First-principles data

compound	space group	functional	highest mode slope [cm-1/GPa]	highest mode Gruneisen parameter	least Gruneisen parameter of modes from 50 cm-1	bulk modulus [GPa]
La2Ta2O7F2	C2/m, no. 12	r2SCAN	7.8	1.05	-1.52	120